First-principles data

amorphous In-Ga-O with In:Ga = 1:1, Ga atom (with a share of the trapped electrons; neighbours O at 1.86, 1.88, 1.98 and 2.05 Å; nearest metal In at 2.70 Å; 3.07 Å from the defect) at an O vacancy holding one H (charge -1; as H on metal; the missing O was bonded to 4 In; nearest metals In at 2.1 Å, In at 2.3 Å, In at 2.3 Å, In at 2.6 Å and Ga at 3.1 Å) by r2SCAN (remark: a learned potential made the glass; it may ionize in a larger cell; metals trap two of the electrons, and in HSE06 such forms are almost never as stable as charge +1) -> additional s electron count in the atom's sphere compared with its defect-free value 0.06